Zr3Ti3NiSb2 (P31m), V substituting for Ti, 1 in 9; r²SCAN; electronic density of states near the Fermi level (within about 0.4 eV) 0.878 states/eV per atom
KLa2TaO6 (R3), Ba substituting for K, 1 in 4; HSE06; calculated max. energy gap near E$_{F}$ 3.966 eV; calculated HOMO-LUMO gap 0.844 eV; total magnetic moment per cell 1 μ_B; largest local spin magnetic moment μ$_{spin}$ 0.293 μ_B
CaMgFe$_{6}$O$_{10}$ (Amm2, no. 38); PBEsol; electronic density of states near the Fermi level (within about 0.4 eV) 0.607 states/eV per atom; electron spin polarization in an energy window around E$_{F}$ -78.72 %; largest local spin magnetic moment μ$_{spin}$ 3.650 μ_B
LaAg$_{3}$Zn$_{2}$ (P6$_{3}$/mmc, no. 194); optPBE-vdW (remark: doubtful: it includes the strain energy of another functional's geometry); ΔH$_{f}$ -0.23 eV/atom
HfNiP (P6$_{3}$/mmc, no. 194), (11-20) facet, 5.5 Å film; MS-PBEl (remark: doubtful: it includes the strain energy of another functional's geometry); surface energy 2.12 J m⁻²
La2Pd3TiSn4 (C222), In substituting for Sn (site 2 of 3), 1 in 12; r2SCAN+SOC (remark: doubtful: it includes the strain energy of another functional's geometry); energy of substitution 0.01 eV
Mg$_{9}$LaRh$_{3}$ (P-1, no. 2); r²SCAN; electronic density of states near the Fermi level (within about 0.4 eV) 0.615 states/eV per atom
ordered Ga$_{0.6}$Al$_{0.4}$P (C2, no. 5), (100) facet, 12.9 Å film; PBEsol; ionization potential (IP) 4.97 eV
ordered MgGe$_{0.5}$Si$_{0.5}$N$_{2}$ (Pmn2$_{1}$, no. 31), substitutional bismuth impurity at the silicon site, 1 in 4; PBEsol+U; total magnetic moment per cell 0.995 μ_B; largest local spin magnetic moment μ$_{spin}$ 0.197 μ_B
Ti6RhNi5 (C2/m), (100) surface, 6.4 Å film; r²SCAN; electron work function 4.05 eV
ZrSn$_{4}$S$_{10}$ (C2/m, no. 12), sheet, 1 layer; r2SCAN+D3(BJ)-ATM; conduction-band effective mass 0.89 m0
CaRu$_{4}$Ge$_{6}$ (I-42m, no. 121); PBEsol; C44 76.63 GPa; ν$_{H}$ 0.308; longitudinal sound velocity v$_{l}$ (polycrystalline) 5.505 km s⁻¹; S-wave velocity of the polycrystalline material 2.901 km s⁻¹; Debye temperature from elastic wave velocities 373.7 K
Pb$_{2}$RuBiO$_{6}$ (P2$_{1}$/c, no. 14); PBEsol (remark: not the ground state); calculated energy gap 0.00 eV
Ag$_{3}$Cu (P4/nmm, no. 129), (100) facet, 7.1 Å film; r2SCAN+SOC; electronic density of states near the Fermi level (within about 0.2 eV) 0.279 states/eV per atom
IrCo2Ni, (11-20) film, about 8 Å thick, with Rh for the outermost Co; PBEsol; electron work function 4.83 eV
Mg$_{2}$Pd$_{3}$Sb (P-3m1, no. 164); PET-OMat-S (machine-learned potential); minimum optical phonon frequency ω$_{min}$ at the Γ point (imaginary modes negative) 42.51 cm⁻¹
Co2AuS4 (I41/amd), neutral Au vacancy, 28-atom cell; HSE12s+SOC; electronic density of states near the Fermi level (within about 0.4 eV) 0.351 states/eV per atom
trititanium aluminide (I4/mmm, no. 139), (100) facet, 7.9 Å film; PET-MAD-S 1.6 (machine-learned potential); surface energy 2.03 J m⁻²
Mn$_{3}$Ge (R-3m, no. 166); HSE06; calculated energy gap 0.00 eV; vs experiment: Mn3Ge (phase not stated): band gap = 0 eV (a metal, no gap)
La$_{3}$ZnIn$_{2}$ (P4/mmm, no. 123), (101) facet, 10.8 Å film; r²SCAN; surface energy 1.03 J m⁻²
Mg2CdZnSe4 (P3m1), (11-20) surface, 4.2 Å film; PBEsol; electron affinity χ 3.46 eV
Au$_{3}$Ag$_{2}$In$_{3}$ (C2/m, no. 12), neutral native silver interstitial, 24-atom cell, from the pure elements; PBEsol (remark: doubtful: the cell, or its vacuum, may be too small for this result); defect formation enthalpy ΔH$_{f}$ 1.05 eV
Ta$_{2}$NbSi$_{2}$ (P4/mbm, no. 127); PBEsol; electronic density of states near the Fermi level (within about 0.4 eV) 0.559 states/eV per atom
orthorhombic nickel germanide, (010) facet, 3.4 Å film; r²SCAN; average distance from each atom to its closest neighbor 2.346 Å; slab thickness d between the centres of the outermost atoms 2.548 Å; shortest interatomic distance 2.346 Å
strontium tungstate (C2/c, no. 15); TPSSh; calculated max. energy gap near E$_{F}$ 5.430 eV; calculated HOMO-LUMO gap 5.430 eV
VPt4SSe9 (P3m1), Te substituting for Se (site 8 of 9), 1 in 27; PBEsol+DMFT; max. long-lived d moment (PM state) 1.646 μ_B; largest instantaneous d-shell magnetic moment 2.264 μ_B
ordered Al$_{0.5}$Ga$_{0.5}$N (P3m1, no. 156), (11-20) facet, 6.3 Å film; HSE06@PBE; electron affinity χ 3.19 eV
ordered Sn$_{0.4}$Si$_{0.2}$Ge$_{0.4}$ (C2/m, no. 12), (010) facet, 3.8 Å film; PBEsol; surface energy 0.59 J m⁻²
LaNi$_{3}$Si$_{2}$ (P6$_{3}$/mmc, no. 194); OFR2; electronic density of states near the Fermi level (within about 0.4 eV) 0.640 states/eV per atom
Ta$_{2}$WN$_{3}$ (P3, no. 143), neutral vacancy on the tantalum sublattice (6-fold site), 36-atom cell, from the pure elements; r2SCAN+SOC (remark: doubtful: it includes the strain energy of another functional's geometry); defect formation enthalpy ΔH$_{f}$ 0.01 eV
NiAg$_{2}$Cu$_{4}$ (I4mm, no. 107), (100) facet, 4.1 Å film; r2SCAN+rVV10 (remark: doubtful); electronic density of states near the Fermi level (within about 0.2 eV) 0.408 states/eV per atom; electron spin polarization in an energy window around E$_{F}$ -14.69 %
Mo (Im-3m); r2SCAN+SOC; electronic density of states near the Fermi level (within about 0.4 eV) 0.629 states/eV per atom